DFT results

- trigonal Cd₄SSeTe₂ in P3m1: DFT-PBE calculated direct band gap 0.153 eV
- Ca3Al2N4 in C2/c: DFT (LDA) calculated band-gap energy 2.46 eV
- trigonal chromium(II) bromide (CrBr₂) in P3̄m1: DFT-r2SCAN (remark: doubtful: it includes the strain energy of another functional's geometry) ΔH_f -1.06 eV atom⁻¹; vs expt.: CrBr2 (monoclinic, C2/m): formation enthalpy = -302.1 kJ/mol (298 K)
- willemite-II silicon nitride: DFT-PBE (remark: doubtful) hole eff. mass (directional harmonic avg.) 1.357 m_0